{"formula": "L21 ScNi₂Ga", "case": "compare: mixture", "xc": "BEEF-vdW against the same mixture", "reaction energy for formation from competing phases with the BEEF-vdW functional [meV/atom]": -8}
{"formula": "SrFe2Ge2", "sg": "I4/mmm", "xc": "DFT-PBE", "E_f [eV/atom]": -0.27}
{"formula": "LiMnF4", "sg": "P21/c", "xc": "HSE06+D3", "net spin moment [μ_B/atom]": 0.00}
{"formula": "CoIBr", "sg": "I212121", "case": "transition: Néel", "xc": "r2SCAN+U fit to orders", "T_N^MF (total-energy mapping) [K]": 103, "θCW (fit to energies of magnetic configurations) [K]": -103, "magnon bandwidth from energy mapping [meV]": 18, "magnon speed from a fit to the energies of magnetic configurations [km s⁻¹]": 7.3}